{"formula": "BaSrCu2S3", "sg": "No. 107", "xc": "r²SCAN", "net magnetic moment [μB/atom]": 0.00}
{"formula": "RbInGeCl6", "sg": "P-1", "xc": "PET-MAD, harmonic, on a structure that the potential relaxed and DFT didn't", "lowest optical phonon at Γ (negative if imaginary) by a learned potential [cm⁻¹]": 27, "highest phonon at Γ without the LO shift by a learned potential [cm⁻¹]": 320, "lowest phonon among the waves that double the cell (negative if imaginary) by a learned potential [cm⁻¹]": 14, "top of the phonon spectrum by a learned potential [cm⁻¹]": 338}